* N replacing O near the interface of an amorphous SiO<sub>2</sub> layer on amorphous InGaZnO<sub>4</sub>, site with 1 Ga, 1 In and 1 Zn neighbors in amorphous InGaZnO<sub>4</sub>, 2.5 Å away from interface 1: TASK (remark: one site in one model; the glass itself may hold the carrier; includes a wider rearrangement of the stack; not converged with the cell's size; an unsure charge correction; its depth differs with its charge; the same calculation in HSE06 missed its lab check) transition level above valence band of amorphous InGaZnO4 (+5/+2) 0.69 eV